Computed values

Rb2SiF2Cl4 in C2/m | AM05 (remark: doubtful) | harmonic average of the effective mass of holes over crystal directions: 1.540 m_0
Y2GeBr2 in R-3m | MS2 (remark: doubtful: the gap is so narrow that the bands may be inverted) | harmonic average of the effective mass of holes over crystal directions: 0.542 m_0
BaCaOS in P63mc | DFT (PBEsol) (remark: doubtful) | harmonic average of the effective mass of holes over crystal directions: 2.483 m_0
LuWN3 in Pm | rev-vdW-DF2 | harmonic average of the effective mass of holes over crystal directions: 0.458 m_0
Rb2MgO2 in Ibam | DFT (PBEsol) | harmonic average of the effective mass of holes over crystal directions: 1.989 m_0 | isotropic shear modulus μ (Hill approximation): 12.31 GPa | Young's modulus (Voigt–Reuss–Hill average): 33.62 GPa | Poisson's ratio (Voigt–Reuss–Hill average): 0.366 | isotropic aggregate V_P: 3.795 km s⁻¹
Ga3Al4As7 in I-4m2 | DFT (PBEsol) | harmonic average of the effective mass of holes over crystal directions: 0.167 m_0 | isotropic shear modulus μ (Hill approximation): 41.00 GPa | Young's modulus (Voigt–Reuss–Hill average): 103.2 GPa | elastic constant C11: 133.6 GPa | elastic constant C12: 27.26 GPa
MgHgSi2As4 in I-4 | DFT (r2SCAN) | harmonic average of the effective mass of holes over crystal directions: 0.232 m_0 | isotropic shear modulus μ (Hill approximation): 33.73 GPa | Young's modulus (Voigt–Reuss–Hill average): 86.73 GPa | elastic constant C11: 102.9 GPa | elastic constant C12: 49.98 GPa
Ba3Hf2TiO9 in P-3m1 | DFT (PBEsol) (remark: doubtful) | harmonic average of the effective mass of holes over crystal directions: 1.216 m_0